formula; symmetry; theory; result; measured
ScHfTaO6; P4_2nm, no. 102; r²SCAN+rVV10; net magnetic moment 0.0 μB per atom; -
CaB2O4; C2/c, no. 15; DFT (r2SCAN); formation energy -2.9 eV per atom; CaB2O4 (orthorhombic, Pbcn): formation enthalpy -2031 kJ/mol
La3EuO4Se2; Pm, no. 6; DFT (r2SCAN); volume 20 Å³ per atom; -
Zr4CoBe; I422; DFT (r2SCAN); volume 18 Å³ per atom; -
Sr2CoH5; I4mm, no. 107; DFT (PBE); net magnetic moment 0.0 μB per atom; -
AgCuMnTe2; Cc, no. 9; r²SCANh; volume 27 Å³ per atom; -
CrRhP; P-62m, no. 189; DFT (PBE); formation energy -0.5 eV per atom; -
CsNbMo2Te3; P2_1/m, no. 11; r²SCAN+rVV10; volume 30 Å³ per atom; -
HfTi2B6; P6/mmm, no. 191; DFT (r2SCAN); volume 9 Å³ per atom; -
ZnCo2O4; Fd-3m; DFT (r2SCAN); "density 6.27 g/cm³; energy above competing phases -73 meV/atom; cohesive energy 4.68 eV/atom"; -
Na2S; Pnma; hybrid DFT (HSE06); "calculated least direct gap 3.22 eV; density 2.04 g/cm³; energy above competing phases 41 meV/atom"; Na2S (Fm-3m): density 1.856 g/cm³ (293 K)
Li2Mn2OTe2; P2_1/m, no. 11; DFT (r2SCAN); formation energy -1.2 eV per atom; -
Bi2OS2; P4/nmm, no. 129; r²SCAN+D4; net magnetic moment 0.0 μB per atom; -
Cs2NiPdF6; Fm-3m, no. 225; r²SCAN+U; formation energy -2.4 eV per atom; -
ThCu2Sn2; P4/nmm, no. 129; DFT (r2SCAN); bulk modulus 102 GPa; -
YRhGe2; Immm, no. 71; DFT (r2SCAN); formation energy -0.9 eV per atom; -